Calculated properties

Within DFT-r2SCAN, cubic SrTiO3 (Pm-3m) doped with Zr on 6.25% of the Ti sites (1.0×10²¹ cm⁻³) (periodically doped with neutral impurities, r2SCAN cell parameters from before doping, excluding SOC) (remark: not checked against measurements; forms that distort the whole host were lower) is found to have a band velocity relative to the undoped band's (corrected for the array's band folding, conduction band, at the level that one electron per dopant would reach) of 1, a spectral weight kept by the unfolded band (conduction band, at the level that one electron per dopant would reach) of 81 %, a share of the band on Zr (conduction band, at the level that one electron per dopant would reach) of 1.5 % and a share of the band on the replaced atom before doping (conduction band, at the level that one electron per dopant would reach) of 6.1 %.
Within r2SCAN with semicore states, a Ga atom (bonded to 4 O at 1.84 to 1.87 Å) in amorphous InGaZnO4 (cooled at 3 K/ps) (defect-free, quenched sample 6) (remark: such values missed their lab check; a learned potential made the glass) is found to have a quadrupole coupling C_Q of ⁷¹Ga of 12.2 MHz.
An O atom (bonded to 4 Zn; to 5 Zn without the defect; 3.02 Å from the defect) at interstitial H (charge -1; as a hydroxyl; nearest metals Zn at 2.3 Å, Zn at 2.3 Å, Zn at 2.4 Å, Zn at 2.6 Å and Zn at 2.9 Å) in amorphous Ga-Zn oxide (Ga:Zn = 1:5) was studied in HSE06 on r2SCAN geometries (remark: such values missed their lab check; a learned potential made the glass; it may ionize in a larger cell; metals trap two of the electrons, and in HSE06 such forms are almost never as stable as charge +1; includes a lasting rearrangement of the glass), where its quadrupole coupling C_Q of ¹⁷O equals 1.64 MHz.
Within ωB97M-V/SMD//B3LYP-D4, the intermediate in the aqueous cleavage of the Si-Si bond of Si(SiH3)F2-SiH3 (a cluster model of silicon) by OH⁻ (1 further explicit water, etchant at 1 mol/L, associative path; at this point: adduct) is found to have a Si-Si Wiberg bond order (bond to the leaving group) of 0.90, an intrinsic atomic orbital charge on the central Si of 1.20 e, an intrinsic atomic orbital charge on the leaving Si of 0.29 e and a Si-O Wiberg bond order (new bond) of 0.70.
an interfacial N dangling bond backed by two Al and one Ga, with H added, in Si3N4 on the polar faces of Al0.25Ga0.75N (in the Al0.25Ga0.75N, 1.0 Å away from interface 2 with Si3N4, nitrogen face (000-1)) was studied in DFT-HSE06 (remark: one site in one model; a lower structure may be missing; not checked against measurements), where its binding energy (positive if bound) relative to a free H atom (charge 0 before and after) equals 4.83 eV, its binding energy (positive if bound) relative to a free H atom (Fermi level at the VBM of Al0.25Ga0.75N) equals 4.83 eV, its binding energy (positive if bound) relative to a free H atom (Fermi level at mid-gap of Al0.25Ga0.75N) equals 4.41 eV and its binding energy (positive if bound) relative to a free H atom (Fermi level at the CBM of Al0.25Ga0.75N) equals 2.55 eV.
Within PBEsol ΔSCF on r2SCAN+rVV10 geometries, a Br atom (in AlBr; bonded to Al) of the adsorbed product of the step O-H* + O-AlBr2* → (O)2AlBr* + HBr (earlier: AlBr3 monomer binds at O-H and loses Br as HBr) on am-SiO2 with a surface OH concentration of 4.1 per nm² (adsorbate coverage of 0.69 per nm²) (remark: its lab check passed, but had no case like this; one small patch, and a learned potential made the glass; the surface is metastable, as it has a lower form; the product may have lower forms) is found to have a core-level Br 3d5/2 binding energy (from the vacuum level of the adsorbate-free surface, calibrated to one measured line) of 75.15 eV.
Within r2SCAN+rVV10, initially clean Pd(111) after adsorption of 3.8 Br atoms per nm² (lateral cell area of 0.79 nm²) (remark: from a provisional projection; its electronic state is in doubt; r2SCAN+rVV10's magnetism here may be an artefact) is found to have a mean Br-Pd ICOHP (added Br bonded to 3 Pd, in an fcc hollow) of -1.56 eV and a mean Br-Pd bond order ICOBI (added Br bonded to 3 Pd, in an fcc hollow) of 0.25.
The N_S–Ti_Mo pair in 2H-molybdenum disulfide (2H polytype, at the measured lattice, charge -1, Cs symmetry, local vibrational mode: the 2nd highest of 5, mainly a stretch of Ti-N) was studied in DFT-r2SCAN, where its share of the mode's kinetic energy (on the defect's N) equals 0.82, its share of the mode's kinetic energy (on a Ti 1.96 Å from the defect's N) equals 0.12 and its angle of the motion from the c axis (for the defect's N) equals 56 degrees.
Within DFT-HSE06, interstitial oxygen in amorphous indium gallium zinc oxide (In:Ga:Zn = 3:1:1) (where, in charge state 0, a peroxide bond joins an O lying 2.23 and 2.26 Å from two In atoms to an O lying 2.08 Å from In and 2.14 Å from Ga) (remark: a learned potential made the glass; not checked against measurements, and a related check on crystals missed; the RPA puts such levels lower in energy; one site in one model; includes a lasting rearrangement of the glass) is found to have a transition level below conduction band (0/-2) of 0.44 eV.
Within rev-vdW-DF2, the dissociation of adsorbed SiH(CH3)3 into adsorbed Si(CH3)3 and H on Cl-precovered Ir(111) (7.8 Cl atoms per nm²) (simulation cell of 1.03 nm² in the surface plane) (remark: this method missed its lab check on clean surfaces' barriers; the search may have missed a lower arrangement of the layer; any barrier to entering the layer is left out) is found to have an energy of the transition state relative to the gas-phase reactant of 0.05 eV.
The Ag_Zn–H_i pair in sphalerite (zinc sulfide) (charge 0, C3v symmetry, local vibrational mode: the 4th highest of 4, mostly of atoms other than the defect's H, in a phonon gap) was studied in DFT-r2SCAN (remark: its lab check passed, but had no case like this), where its harmonic wavenumber equals 230 cm-1, its harmonic wavenumber (D in place of the defect's H) equals 227 cm-1 and its harmonic wavenumber (³⁴S in place of ³²S at an S 1.37 Å from the defect's H) equals 225 cm-1.
Within DFT-HSE06, Pb on Zn's site in MgZnSe2 (P-4m2) (an ordered alloy, with the pure elements as reservoirs) (remark: not checked against measurements) is found to have a formation energy with Fermi level in mid gap of 1.73 eV, a most stable charge with Fermi level in mid gap of 0.00 e, a formation energy with Fermi level at valence band top (charge +2) of 0.13 eV, a formation energy with Fermi level at valence band top (charge +1) of 0.67 eV and a formation energy with Fermi level at valence band top (charge 0) of 1.73 eV.